First-principles data

Task: estimate the MS2 result for the SiGe(001) surface [Pmma, #51] (5.5 Å film, hydrogen-capped).
Answer: electron affinity (EA) 3.19 eV

Task: estimate the DFT-PBEsol result for the GeSb₂Te₄(0001) surface [R-3m, #166] (12.9 Å film).
Answer: electron affinity (EA) 4.03 eV

Q: What does PBE+D3 give for a neutral vacant selenium site (VSe) in BiSeCl [Pnma, #62] (24-atom cell)?
A: The computed max. energy gap near EF is 1.525 eV and the computed energy separation between the highest filled and lowest empty states is 1.525 eV.

Task: estimate the DFT (LDA) result for β-Ge3N4 [P63/m] (remark: doubtful: it includes the strain energy of another functional's geometry).
Answer: formation energy -0.42 eV/atom
Experiment gives Ge3N4 (phase not stated) a formation enthalpy of -15.7 kcal/mol (298 K).